First-principles data

When orthorhombic ordered Ga0.2Al0.8P0.2As0.8 in Imm2 (P = 6 GPa) is calculated with GFN1-xTB (tight binding), the volume is 20.4 Å³/atom.